{"compound": "OH/H-terminated GaN(10-10) surface, with one OH atop every topmost Ga and one H atop every topmost N", "system": "recoil ejection of OH from the surface, OH launched as a whole with 5.243 eV along the outward normal, its O having 1 bond to surface Ga and lying 0.48 Å below the outermost atom, 0.99 nm² surface cell, T = 0 K, single trajectory", "method": "r²SCAN molecular dynamics", "out-of-plane translational kinetic energy of the OH group at time 7.28 fs [eV]": 4.00, "out-of-plane translational kinetic energy of the OH group at time 15.85 fs [eV]": 2.45, "out-of-plane translational kinetic energy of the OH group at time 26.35 fs [eV]": 1.43, "out-of-plane translational kinetic energy of the OH group at time 39.85 fs [eV]": 0.89, "out-of-plane translational kinetic energy of the OH group at time 57.85 fs [eV]": 0.57, "out-of-plane translational kinetic energy of the OH group at time 78.85 fs [eV]": 0.42}